Formula; System; Functional; Remark; Result
otherwise H-terminated Si(001)-(2×1); "reaction GeH3* → GeH* + H2(g) (elimination from an adsorbed fragment; the group's H leaves with one of its own H atoms) at the two atoms of one dimer (Ge-GeH3 and Ge-H), 2.36 nm² cell"; transition-state theory on rev-vdW-DF2//r²SCAN+rVV10; "not checked against measurements; a lower path may exist"; "log10 of the rate constant in s⁻¹ at 400 °C 1.3; log10 of the rate constant in s⁻¹ at 600 °C 4.1; log10 of the rate constant in s⁻¹ at 800 °C 5.8; log10 of the rate constant in s⁻¹ at 1000 °C 7.1"
H/Si(111); "reaction SiHCl3(g) + H* → SiHCl2* + HCl(g) (exchange with a surface group; the two bonds swap partners) at a surface Si atom, 1.15 nm² cell"; transition-state theory on HSE06-D3(BJ)//r²SCAN+rVV10; not checked against measurements; "log10 k for the surface reaction of the adsorbed reactant (k in s⁻¹, 800 °C) 2.6; log10 k for the surface reaction of the adsorbed reactant (k in s⁻¹, 1000 °C) 4.1"